Calculated properties

compound; space group; case; functional; remark; formation energy [eV]
K2NaMnCl6; I4/m; neutral missing chlorine atom (2-fold site), 30-atom cell, from the pure elements; PBEsol; -; 1.51
YAuO2; R-3m; neutral missing gold atom, 28-atom cell, from the pure elements; HSE06; doubtful: it includes the strain energy of another functional's geometry; 1.79